Relaxed structures from a DFT study of gaseous B(iPr)3; name: triisopropylborane

They can include metastable forms and fragments. An ion may have rearranged or come apart. Learned potentials proposed many of the starting structures.

The neutral form of B(iPr)3 (1 B, 9 C and 21 H atoms, singlet), relaxed in ωB97X-D3(BJ):
31
pbc="F F F"
B 0.001 -0.002 0.001
C -0.524 -0.654 2.418
C -0.109 0.507 1.498
C -1.117 1.666 1.584
H -1.505 -1.065 2.126
H -0.604 -0.321 3.467
H 0.205 -1.48 2.387
H 0.867 0.884 1.851
H -0.817 2.518 0.952
H -2.121 1.348 1.259
H -1.208 2.038 2.619
C -1.022 -2.055 -1.131
C -1.277 -0.591 -0.732
C -1.615 0.265 -1.964
H -1.901 -2.486 -1.641
H -0.806 -2.687 -0.253
H -0.166 -2.14 -1.82
H -2.151 -0.573 -0.058
H -0.783 0.275 -2.687
H -1.828 1.311 -1.689
H -2.503 -0.127 -2.488
C 1.837 1.547 -0.872
C 1.386 0.08 -0.766
C 2.442 -0.768 -0.036
H 1.102 2.162 -1.418
H 2.799 1.63 -1.404
H 1.972 1.999 0.125
H 1.285 -0.316 -1.791
H 3.414 -0.725 -0.555
H 2.145 -1.829 0.022
H 2.601 -0.411 0.994

The cation of B(iPr)3 (1 B, 9 C and 21 H atoms, charge +1, doublet), relaxed in ωB97X-D3(BJ):
31
pbc="F F F"
B -0.011 -0.065 -0.158
C -0.494 -0.715 2.337
C -0.126 0.524 1.573
C -1.096 1.668 1.488
H -1.53 -1.036 2.164
H -0.388 -0.469 3.412
H 0.196 -1.553 2.148
H 0.916 0.839 1.718
H -0.808 2.416 0.733
H -2.131 1.343 1.317
H -1.058 2.19 2.465
C -1.087 -2.076 -1.119
C -1.334 -0.598 -0.735
C -1.668 0.279 -1.964
H -1.998 -2.484 -1.584
H -0.852 -2.7 -0.243
H -0.267 -2.175 -1.846
H -2.174 -0.551 -0.027
H -0.862 0.252 -2.714
H -1.851 1.329 -1.69
H -2.583 -0.105 -2.442
C 1.844 1.59 -0.793
C 1.433 0.112 -0.683
C 2.466 -0.745 0.067
H 1.104 2.189 -1.347
H 2.802 1.668 -1.327
H 1.986 2.045 0.2
H 1.333 -0.294 -1.713
H 3.434 -0.697 -0.454
H 2.169 -1.804 0.122
H 2.631 -0.376 1.092
